Computed values

Compound	Space group	Theory	Theoretical energy band gap [eV]	experiment
zinc-blende GaAs	F-43m	r2SCAN0	1.81	band gap = 1.42 eV (sphalerite, 298 K)